Computed values

Compound	System	Theory	Remark	Activation barrier (from the adsorbed state) [eV]	Transition-state energy (relative to the separated reactants) [eV]	Reverse barrier (from the adsorbed products) [eV]	Overall barrier (largest rise from any state to a later one, desorption included) [eV]
low-cristobalite SiO2(101) with 4.9 single silanol groups per square nanometre	reaction Mg-O-H* + HfCl4 → Mg-O-HfCl3* + HCl (next cycle's ligand exchange; following O-H* + MgCp2 → O-Mg(C5H5)* + CpH and then O-Mg(C5H5)* + H2O → O-Mg(OH)* + CpH; the grafted Mg is bonded to two O and one OH of the surface), 1.63 nm² surface cell	ωB97M-V//r²SCAN+rVV10	r2SCAN+rVV10 missed its lab check on barriers; other bonds change too; the reference surface relaxed to a lower form	2.04	-0.31	0.21	2.22